Computed values

SiOCN (amorphous, 11 at% H, model formula Si40O40N18C10H14), reaction Si-O + H2S → Si-SH + H-O of one molecule with one Si-O bond, after reaction at a typical Si–O bond with length 1.62 Å and Si–O–Si angle 120°, attacked Si initially having 3 O and 1 N neighbors, leaving O having 2 Si by r2SCAN+rVV10 (remark: the glass is a bond-switching model; the attacked bond doesn't fully break) → d(Si–O) between the attacked and leaving atoms 1.83 Å, distance between the attacked Si and the S of the molecule 2.21 Å, distance between the S of the molecule and the transferred H 3.69 Å, r(leaving O···transferred H) 0.99 Å
amorphous Al2SiO5, reaction Si-O + HCl → Si-Cl + H-O of one molecule with one Si-O bond, at one 1.63 Å bond picked as typical, with the attacked Si bonded to 4 O, and the leaving O to 2 Si at an angle of 137° to the bond, in the product by r2SCAN+rVV10 (remark: a learned potential made the glass; other bonds change too) → d(Si–O) between the attacked and leaving atoms 2.63 Å, distance between the attacked Si and the Cl of the molecule 2.06 Å, distance between the Cl of the molecule and the transferred H 2.84 Å, r(leaving O···transferred H) 0.97 Å
amorphous HfSiO4, reaction Si-O + CH3OH → Si-OCH3 + H-O of one molecule with one Si-O bond, at one 1.66 Å bond picked as typical, with the attacked Si bonded to 4 O, and the leaving O to 1 Si and 2 Hf at angles of 100° and 101° to the bond, in the product by r2SCAN+rVV10 (remark: a learned potential made the glass; other bonds change too) → d(Si–O) between the attacked and leaving atoms 3.25 Å, distance between the attacked Si and the O of the molecule 1.73 Å, distance between the O of the molecule and the transferred H 2.69 Å, r(leaving O···transferred H) 0.97 Å
vitreous La2Si2O7, reaction Si-O + HCl → Si-Cl + H-O of one molecule with one Si-O bond, single Si–O bond (1.61 Å) selected for a low-lying transition state, with the Si under attack coordinated by 4 O and the leaving O coordinated by 1 Si + 2 La, angles to the bond 99° and 109°, product state by r2SCAN+rVV10 (remark: a learned potential made the glass; other bonds change too; the molecule falls apart with no barrier; the attacked bond doesn't fully break) → d(Si–O) between the attacked and leaving atoms 1.71 Å, distance between the attacked Si and the Cl of the molecule 2.35 Å, distance between the Cl of the molecule and the transferred H 2.51 Å, r(leaving O···transferred H) 1.00 Å